Task: estimate the GGA-PBEsol result for the (010) facet of YSc₂In₂N₅ [Immm, No. 71] (t_film = 4.7 Å).
Answer: surface energy γ 1.00 J/m²